Calculations on the (110) face of Au1 Cu1 in Pm-3m (10.8-Å-thick slab) with HSE yield an average DOS within approximately ±0.2 eV of the Fermi level of 0.212 states/eV per atom. With HSE, we obtain for the (11-20) surface of CaPdZnGa in R3m (8.7 Å film) an average DOS within approximately ±0.2 eV of the Fermi level of 0.410 states/eV per atom. Calculations on the (101) face of Ag4 Ru1 Y5 in P4/mmm (10.3-Å-thick slab) with HSE yield an average DOS within approximately ±0.2 eV of the Fermi level of 0.536 states/eV per atom. Calculations on Fe4 Ir1 in I4/m with r²SCAN yield an average DOS within approximately ±0.2 eV of the Fermi level of 0.508 states/eV per atom, a spin polarisation in the vicinity of the Fermi level of 10.98 % and a maximum local spin moment of 2.795 μB. Calculations on the (100) face of Hf1 Zn4 Zr1 in Immm (4.3-Å-thick slab) with OFR2 yield an average DOS within approximately ±0.2 eV of the Fermi level of 1.278 states/eV per atom. Calculations on Mo1 Rh1 Zr6 in I4/mmm with BEEF-vdW yield an average DOS within approximately ±0.2 eV of the Fermi level of 1.098 states/eV per atom. With HISS, we obtain for LaBi2Sb2 in Cmcm an average DOS within approximately ±0.2 eV of the Fermi level of 0.394 states/eV per atom. With GGA-PBEsol, we obtain for the (100) surface of TiTa2W8 in C2/m (15.6 Å film) an average DOS within approximately ±0.2 eV of the Fermi level of 0.725 states/eV per atom. Calculations on the (100) face of Al2 Au2 Y1 in I4/mmm (4.1-Å-thick slab) with HSE yield an average DOS within approximately ±0.2 eV of the Fermi level of 0.986 states/eV per atom. With GGA-PBEsol, we obtain for the (11-20) surface of SrPdAs in P63/mmc (6.4 Å film) an average DOS within approximately ±0.2 eV of the Fermi level of 1.163 states/eV per atom. Calculations on the (100) face of As2 Hf1 Ni1 in P4/nmm (5.7-Å-thick slab) with HSE yield an average DOS within approximately ±0.2 eV of the Fermi level of 0.360 states/eV per atom. Calculations on a (111) film of Y6Al2C (about 11 Å thick (on the ordered crystal's own axes), with Ga for the outermost Al) with optPBE-vdW yield an average DOS within approximately ±0.2 eV of the Fermi level of 0.730 states/eV per atom. Calculations on the (100) face of Al2 Ti1 in Pmmn (7.7-Å-thick slab) with r2SCAN+rVV10 yield an average DOS within approximately ±0.2 eV of the Fermi level of 0.797 states/eV per atom. Calculations on La1 O6 Os1 Rb2 in Fm-3m with r²SCAN yield an average DOS within approximately ±0.2 eV of the Fermi level of 0.455 states/eV per atom. Calculations on a thin (110)-oriented layer of Cr1 Ga1 Ir1 Ru1 (roughly 10 Å in thickness, outermost Cr sites occupied by Mn) with GGA-PBEsol yield an average DOS within approximately ±0.2 eV of the Fermi level of 0.988 states/eV per atom, a spin polarisation in the vicinity of the Fermi level of 45.38 % and a maximum local spin moment of 3.310 μB. With r²SCAN, we obtain for the (100) face of Al4 Co1 Ru3 in I4/mmm (8.3-Å-thick slab) an average DOS within approximately ±0.2 eV of the Fermi level of 0.763 states/eV per atom.